## anatase TiO2 (I41/amd), In on Ti's site
HSE06 results
remark: a further charge may be stable; not checked against measurements
highest stable charge state: 2 e
lowest charge state that is stable: -1 e